Simulation summary

At the r²SCAN+U level, Mn2Sb2O7 (Fd-3m) shows a field gradient Vzz (Mn) of -8.71 ×10²¹ V/m², a field gradient's asymmetry (Mn) of 0.00, a quadrupole coupling size (Mn) of 69.5 MHz, a highest NQR line (Mn) of 20.8 MHz, a field gradient Vzz (Sb) of 0.50 ×10²¹ V/m² and a field gradient's asymmetry (Sb) of 0.01.

According to DFT-r2SCAN, Al11Zn18 (No. 8) has a states at the Fermi level of 0.29 per eV per atom.

According to r²SCAN shifted to the HSE06 gap, AgBiF2O (No. 63) has a refractive index at 589 nm (along a) of 2.17, a refractive index at 589 nm (along b) of 2.09 and a refractive index at 589 nm (along c) of 2.00.

According to DFT-HSE06, tetragonal strontium chromite has a sizes of the largest moments within atomic spheres (Cr) of 1.67 μB. Measurements on SrCrO3 (P4/mmm) find an ordered moment of 0.8 μB (tetragonal perovskite, for Cr, minority tetragonal phase).

According to DFT-r2SCAN, Sc2Se (No. 63) has a plasma frequency of 2.45 eV, a rms Fermi velocity of 2.67 ×10⁵ m/s, a resistivity times mean free path of 23.6 ×10⁻¹⁶ Ω m², a lowest plasma frequency of 1.63 eV, a highest plasma frequency of 3.10 eV and a resistivity times mean free path along best axis of 16.0 ×10⁻¹⁶ Ω m².

At the DFT-r2SCAN level, FeMoSi (No. 216) shows a permittivity at 633 nm (ε1) of 0.17 and a permittivity at 633 nm (ε2) of 51.

According to DFT-r2SCAN, IrB (iridium monoboride) (No. 194) has a resistivity times mean free path along worst axis of 26.1 ×10⁻¹⁶ Ω m².

According to DFT-r2SCAN, Y3Mg4Ni4 (Immm) has a unscreened plasma energy of free electrons of 3.45 eV, a least unscreened plasma energy over polarisations of 2.73 eV, a lowest plasmon of 11.98 eV, a plasmonic quality −ε1/ε2 at 633 nm of 0.54, a sunlight absorbed by an opaque piece of 33 % and a daylight through a 10 nm film of 26 %.

According to DFT-r2SCAN, Fe5MnPt6 (No. 65) has a formation energy of -0.39 eV per atom.

At the DFT-r2SCAN level, Ga2Ti3Zn2 (No. 65) shows a states at the Fermi level per eV per atom of its element (Ti 3d) of 0.98, a states at the Fermi level per eV per atom of its element (Zn 3d) of 0.017, a states at the Fermi level per eV per atom of its element (Ga 4s) of 0.007 and a states at the Fermi level per eV per atom of its element (Ga 4p) of 0.11.

According to r²SCAN+rVV10, AsSBr (P21/c) has a mean Bader basin volume (As) of 18.9 Å³, a mean Bader basin volume (S) of 25.6 Å³ and a mean Bader basin volume (Br) of 33.4 Å³.

According to DFT-r2SCAN, LaMgMnSi2 (No. 119) has a unscreened plasma energy of free electrons of 3.16 eV, a least unscreened plasma energy over polarisations of 2.94 eV, a lowest plasmon of 14.17 eV, a sunlight absorbed by an opaque piece of 50 %, a daylight through a 10 nm film of 27 % and a width of hyperbolic range of 0.00 eV.

According to DFT-r2SCAN, BaPd (No. 62) has a volume of 30.6 Å³ per atom.

According to DFT-r2SCAN, La5Sn4 (No. 62) has a states at the Fermi level of 0.32 per eV per atom.

At the r²SCAN+rVV10 level, K3GdAs2S8 (C2/c) shows a hole mass (at 9° from the normal to the bc plane) of 0.96 m_e, a hole mass (along b) of 1.0 m_e and a hole mass (at 9° from c) of 4.9 m_e.

At the r²SCAN+rVV10 level, the 121Sb Mössbauer spectrum of SbS2 (C2/m) shows a mean isomer shift against InSb of -6.14 mm/s.

At the r²SCAN+rVV10 level, GeLa5Se4 (No. 87) shows an elastic constant (C16) of 26.2 GPa.

At the DFT-r2SCAN level, B2Ni3Zn (No. 12) shows an elastic constant (C44) of 111 GPa, an elastic constant (C55) of 82.0 GPa, an elastic constant (C66) of 134 GPa, an elastic constant (C15) of -10.1 GPa, an elastic constant (C25) of -0.6 GPa and an elastic constant (C35) of 10.1 GPa.

According to DFT-HSE06, BaMg2O8V2 (No. 148) has a calculated band gap of 5.33 eV.

At the r²SCAN+rVV10 shifted to the HSE06 gap level, Cs2OsS4 (No. 11) shows a refractive index at long wavelengths of 2.40, an electronic permittivity of 5.76, a refractive index at 589 nm of 2.63, a birefringence at long wavelengths of 0.188, a birefringence at 589 nm of 0.551 and an onset of direct absorption at 1 per μm of 1.46 eV.

According to r²SCAN+rVV10, Cu2Se2SnTe2Zn (No. 5) has an elastic constant (C46) of 0.3 GPa.

According to DFT-r2SCAN, AlPdSc2 (No. 225) has an absorption of a small sphere in water (400 to 700 nm) of 19 μm²/μm³ and an absorption of a small sphere in water (700 to 1350 nm) of 12 μm²/μm³.

At the DFT-r2SCAN level, P2S3SiY6 (No. 12) shows a mean interband ε2 from 800 to 2500 nm of 2.2.

At the DFT-r2SCAN level, Ag2Au2Zn3 (No. 12) shows a reflectance (450 nm) of 73 %, a reflectance (550 nm) of 75 %, a reflectance (633 nm) of 77 % and a reflectance (650 nm) of 78 %.